Computed values

| Formula | Case | Theory | Remark | Result |
|---|---|---|---|---|
| NH2/NH-terminated β-Si3N4(0001) (6.0 and 6.0 nm⁻², respectively) | reaction N-H* + InCl3 → N-InCl2* + HCl (first ligand exchange), slab area 1.50 nm² per cell | rev-vdW-DF2//r2SCAN+rVV10 | r2SCAN+rVV10 missed its lab check on barriers | E_act (adsorbed reactants → TS) 0.81 eV; ΔETS (vs. separated reactants) -1.02 eV; activation energy of the back reaction from an intermediate 0.31 eV; overall barrier Eb (biggest climb from any state to a downstream state, up to and including desorption) 1.79 eV |
| α-cristobalite SiO2(101) surface with 4.9 single silanols/nm² | etch step (*O)SiF2(CH3) + HF(g) → *OH + SiF3(CH3)(g) (HF breaking the last Si-O back bond), supercell cross-section 1.63 nm² | HSE06-D3(BJ)//r2SCAN+rVV10 with a ωB97M-V cluster correction | r2SCAN+rVV10 missed its lab check on barriers | E_act (adsorbed reactants → TS) 1.28 eV; ΔETS vs. isolated reactants 0.73 eV; reverse barrier from the adsorbed products 1.07 eV |
| a-Al2O3 surface, OH coverage 7.2 nm⁻² | reaction O-H* + InMe3 → O-InMe2* + CH4 (first ligand exchange), periodic surface cell, 1.11 nm² | HSE06-D3(BJ)//r2SCAN+rVV10 | r2SCAN+rVV10 missed its lab check on barriers; one patch of a glass that a learned potential made | barrier height referenced to the adsorbed state 0.61 eV; energy of the transition state above the separated reactants -0.68 eV; reverse barrier from the adsorbed products 1.88 eV |
| otherwise bare GaAs(110) | reaction H* + H* → H2(g) (recombinative desorption) at two bonded surface atoms (Ga-H and N-H), periodic surface cell, 1.35 nm² | rev-vdW-DF2//r2SCAN+rVV10 | r2SCAN+rVV10 missed its lab check on barriers | activation energy 1.89 eV; reverse barrier from the adsorbed products 0.93 eV |
| Si(100)-(2×1), with one H on each dimer atom | etch step (*Si)2(*SiH)SiH + CF3(g) → (*Si)2(*SiH)Si• + CHF3(g) (CF3• taking H), 1.18 nm² cell | HSE06-D3(BJ)//r2SCAN+rVV10 with a ωB97M-V cluster correction | r2SCAN+rVV10 missed its lab check on barriers; semilocal DFT tends to lower or remove radicals' barriers | E_act (adsorbed reactants → TS) 0.12 eV; ΔETS vs. isolated reactants -0.01 eV; reverse barrier from the adsorbed products 1.40 eV; max(E_later − E_earlier) over all pairs of states on the reaction pathway, desorption included 0.15 eV |
| unmodified (001) face of monoclinic-phase WO3 | etch step NF3(g) → F (on 1 W) + NF2 (on 1 O) (NF3 breaking its N-F bond), 1.08 nm^2 surface supercell | rev-vdW-DF2//r2SCAN+rVV10 | not checked against measurements | E(TS) − E(adsorbed state) 0.62 eV; ΔETS (relative to the separated reactants) 0.31 eV; reverse activation energy 0.85 eV; effective barrier, defined as the largest rise from any state to a later state 0.62 eV |
| O-terminated TiN(111) (O in all next-layer N positions) with H on one O in three | reaction O-H* + InMe3 → O-InMe2* + CH4 (first ligand exchange), periodic surface cell, 0.93 nm² | RPBE//r2SCAN+rVV10 | r2SCAN+rVV10 missed its lab check on barriers | barrier height referenced to the adsorbed state 0.36 eV; energy of the transition state above the separated reactants 0.37 eV; reverse barrier from the adsorbed products 1.35 eV |
| H-covered Ge(110) | reaction GeCl4(g) + H* → GeCl3* + HCl(g) (exchange with a surface group; the two bonds swap partners) at a surface Ge atom, 1.36 nm² cell | HSE06-D3(BJ)//r2SCAN+rVV10 with a ωB97M-V cluster correction | not checked against measurements | barrier height referenced to the adsorbed state 2.64 eV; energy of the transition state above the separated reactants 2.23 eV; reverse barrier from the adsorbed products 2.77 eV; max(Ej − Ei) over all states i and later states j of the reaction path, including the desorbed state 2.64 eV |